Simulation summary

Calculations on the band of the bend of OH bonded to Si (mixed with the Si-O stretch of OH bonded to Si; motion of the slab's own bonds; one mode per cell) at the reacting site before the step O-H* + Ru(EtCp)(dmpd) → O-Ru(dmpd)* + EtCpH (dmpd = 2,4-dimethylpentadienyl) on hydroxylated α-cristobalite SiO2(101) (single silanols, 4.9 OH/nm²) (1.6 nm² cell) with r2SCAN+rVV10 (remark: not checked against measurements) yield an infrared intensity I⊥ (per cell, field perpendicular to the surface plane) of 2.2 km/mol.
With DFT-PBEsol, we obtain for the band of the bend of CH bonded to two C and Ru (the 5th highest in wavenumber of 6 such; 2 modes per cell) at the reacting site after the step RuCp2 → Ru(C5H5)* + C5H5* on bare Mo(110) (1.1 nm² cell) (remark: not checked against measurements; the product may have lower forms) an infrared intensity I⊥ (per cell, field perpendicular to the surface plane) of 0.0 km/mol.
With r2SCAN+rVV10, we obtain for the band of the umbrella of CH3 bonded to Al (one mode per cell) at the reacting site before the step Cl* + AlMe2* → AlMe2Cl (earlier: AlMe2Cl monomer dissociates at its bond to Cl) on bare Ir(111) surface (1.0 nm² cell) (remark: not checked against measurements) an infrared intensity I⊥ (per cell, field perpendicular to the surface plane) of 5.3 km/mol.
Calculations on the band of the Si-Si stretch of SiH2 bonded to two Si (mixed with the Si-Si stretch of SiH3 bonded to Si; one mode per cell) at the reacting site after the step Si2H6(g) → Si2H5* + H* (at two neighbouring top atoms (bare Si and bare Si)) on otherwise H-covered Si(111) (1.2 nm² cell) with DFT-PBEsol (remark: not checked against measurements; the product may have lower forms) yield an infrared intensity I⊥ (per cell, field perpendicular to the surface plane) of 0.0 km/mol.